First-principles data

Compound & Symmetry & Theory & Remark & Energy of mixing from TiB2 and ZrB2 in the P6/mmm structure [meV/atom] \\
\hline
ZrTiB$_{4}$ & Immm & PBEsol & doubtful: it includes the strain energy of another functional's geometry & 47.55 \\